Crystal; Symmetry; Method; Result
BaTaIr; P4/nmm; r2SCAN meta-GGA; "a-axis length 4.550 Å; cell length c 8.047 Å; mass per unit volume 10.18 g/cc; mean distance to the closest neighbouring atom 2.911 Å; average distance from Ba to its 14 nearest neighbors 3.786 Å"
CsScCdCl6; P312; HSE06 hybrid DFT; "a-axis length 6.761 Å; cell length c 7.754 Å"
MgLaGa2Al; I-4m2; r2SCAN meta-GGA; "a-axis length 4.358 Å; cell length c 11.26 Å; mass per unit volume 5.121 g/cc; mean distance to the closest neighbouring atom 2.737 Å; minimum interatomic distance 2.496 Å"
Ba2Ca4Bi3F2; I4/mmm; r2SCAN meta-GGA; "a-axis length 4.944 Å; cell length c 26.90 Å"